optB88-vdW predicts that Ta2Co7 (C2/m) has a near-Fermi-level density of states (DOS, window half-width ≈ 0.2 eV) of 1.305 states/eV per atom, a near-E_F spin polarization of -51.51 % and a largest single-site spin moment (m_max) of 1.034 Bohr magnetons.